* monoclinic NbSnTeS2Se (space group Cm): PET-OMat-S (machine-learned potential) (remark: doubtful: it includes the strain energy of another functional's geometry) energy of mixing from NbSnS3Se and NbSnTe3Se in the Pm structure 15.70 meV/atom